tetragonal intermetallic ZrTi₃Mn₂ in P4/mmm, #123 was studied in r2SCAN meta-GGA, where its free-carrier plasma frequency equals 3.47 eV, its root mean square (RMS) electron velocity on the Fermi surface equals 2.71 ×10⁵ m/s, its ρλ equals 12.1 ×10⁻¹⁶ Ω m², its minimum plasma frequency equals 2.40 eV, its ħω_p (max) equals 3.89 eV and its best-axis ρλ equals 9.45 ×10⁻¹⁶ Ω m².

trigonal rubidium zirconium fluoride (Rb₂ZrF₆) in P-3m1, #164 was studied in r2SCAN meta-GGA, where its Zr NQCC (absolute value) equals 20.3 MHz, its highest ν_NQR(Zr) equals 6.08 MHz, its principal EFG component V_zz at the F site equals 1.93 ×10²¹ V/m² and its asymmetry parameter of the electric field gradient at F equals 0.40.

Within r2SCAN meta-GGA, tetragonal intermetallic BaMgTl in P4/nmm, #129 is found to have an ε″ (interband, 3 eV) of 13 and an ε″ (interband, 5 eV) of 3.6.

tetragonal potassium vanadium chloride (KVCl₄) in I4₁/amd, #141 was studied in r²SCAN+U+rVV10, where its calculated minimum vertical gap between the valence and conduction bands equals 2.15 eV.

C4H6ClNO6S2 in P212121 was studied in r²SCAN+rVV10, where its C–H nearest-neighbor distance equals 1.09 angstrom, its C–O nearest-neighbor distance equals 1.19 angstrom, its C–N nearest-neighbor distance equals 1.40 angstrom, its O–S nearest-neighbor distance equals 1.43 angstrom and its C–Cl nearest-neighbor distance equals 1.75 angstrom.

PbMgTeO6 in P-31c was studied in r2SCAN meta-GGA, where its principal EFG component V_zz at the Pb site equals -0.69 ×10²¹ V/m², its asymmetry parameter of the electric field gradient at Pb equals 0.00, its principal EFG component V_zz at the Mg site equals 0.66 ×10²¹ V/m², its asymmetry parameter of the electric field gradient at Mg equals 0.00, its Mg NQCC (absolute value) equals 3.20 MHz and its highest ν_NQR(Mg) equals 0.959 MHz.

trigonal TlMnIO₆ in P312, #149 was studied in r2SCAN meta-GGA, where its number of 5p electrons per iodine atom in filled states equals 1.5, its barycentre of the filled part of the I 5p band referenced to the valence band edge E_v equals -6.77 eV, its number of 2p electrons per oxygen atom in filled states equals 4.9 and its barycentre of the filled part of the O 2p band referenced to the valence band edge E_v equals -3.15 eV.

tetragonal intermetallic VNiAl₂ in P4/mmm, #123 was studied in r2SCAN meta-GGA, where its average partial charge on vanadium by Bader partitioning equals 0.18 e, its average partial charge on nickel by Bader partitioning equals -1.62 e and its average partial charge on aluminum by Bader partitioning equals 0.72 e.

cubic lutetium iridium germanide (Lu₄Ir₇Ge₆) in Im-3m, #229 was studied in r2SCAN meta-GGA, where its Ir–Ge nearest-neighbor distance equals 2.57 angstrom and its Lu–Ir nearest-neighbor distance equals 2.92 angstrom.

orthorhombic strontium rhodium antimonide (Sr₂Rh₃Sb₄) in Fmmm, #69 was studied in r2SCAN meta-GGA, where its total spin mag. moment incl. SO coupling equals 0.74 μB per formula unit.

orthorhombic strontium gallium tin telluride (Sr₂GaSnTe₅) in Cmc2₁, #36 was studied in r²SCAN+rVV10, where its partial DOS of Sr 4d states at E_F per eV and Sr atom equals 0.10, its partial DOS of Ga 4s states at E_F per eV and Ga atom equals 0.078, its partial DOS of Ga 4p states at E_F per eV and Ga atom equals 0.084, its partial DOS of Sn 5s states at E_F per eV and Sn atom equals 0.63, its partial DOS of Sn 5p states at E_F per eV and Sn atom equals 0.15 and its partial DOS of Te 5s states at E_F per eV and Te atom equals 0.009.

Within r²SCAN+rVV10, Zr3TaTe8 in R-3m is found to have a Ta NQCC (absolute value) of 1168 MHz and a highest ν_NQR(Ta) of 250 MHz.

orthorhombic intermetallic TiNiRhPt in Pmmm, #47 was studied in r2SCAN meta-GGA, where its elastic constant C11 equals 356 GPa, its elastic constant C12 equals 184 GPa, its elastic constant C13 equals 177 GPa, its elastic constant C22 equals 358 GPa, its elastic constant C23 equals 171 GPa and its elastic constant C33 equals 368 GPa.

monoclinic intermetallic SrNiBi₂ in C2/m, #12 was studied in r²SCAN+rVV10, where its heat of formation equals -0.47 eV/atom.

Within HSE06 hybrid DFT, monoclinic potassium cobalt scandium fluoride (KCo₂ScF₈) in C2/m, #12 is found to have a magnitude of the largest Co magnetic moment within atomic spheres of 2.61 μ_B.

monoclinic CaLaFeCrO₆ in Pc, #7 was studied in r²SCAN+U, where its heat of formation equals -2.74 eV/atom.